ordered ZnTe0.5S0.5 (space group R3m)
functional: r2SCAN
electronic permittivity by r2SCAN: 6.78

Rb2CdSiSe4 (space group I-42m)
functional: r2SCAN
electronic permittivity by r2SCAN: 4.67

BeCdS2 (space group I-42d)
functional: r2SCAN
electronic permittivity by r2SCAN: 5.36

Al4GeO7 (space group Pmn21)
functional: r2SCAN
electronic permittivity by r2SCAN: 2.87

Sn2Li2Se3 (space group C2/c)
functional: r2SCAN
electronic permittivity by r2SCAN: 8.76

In5AgSe4S4 (space group P-42m)
functional: r2SCAN
electronic permittivity by r2SCAN: 6.56

SrSc2O4 (space group Fd-3m)
functional: r2SCAN
electronic permittivity by r2SCAN: 3.83

Ga2MgSiN4 (space group I-42m)
functional: r2SCAN
electronic permittivity by r2SCAN: 4.78

AgAl3Sb2Te2 (space group P-4m2)
functional: r2SCAN
electronic permittivity by r2SCAN: 8.79

wurtz-stannite CdCu2SiSe4
functional: r2SCAN
electronic permittivity by r2SCAN: 8.14

langasite-type NbGa3Ba3Si2O14
functional: r2SCAN
electronic permittivity by r2SCAN: 3.38

antifluorite Na2O
functional: r2SCAN
electronic permittivity by r2SCAN: 2.85

AgIn5Te4S4 (space group P-42m)
functional: r2SCAN
electronic permittivity by r2SCAN: 8.09

ZnBi2Cs2S5 (space group Pnma)
functional: r2SCAN
electronic permittivity by r2SCAN: 6.17

ordered In0.75Al0.25N (space group Pmn21)
functional: r2SCAN
electronic permittivity by r2SCAN: 6.52

wurtzite-stannite CdCu2GeS4 (space group Pmn21)
functional: r2SCAN
electronic permittivity by r2SCAN: 7.82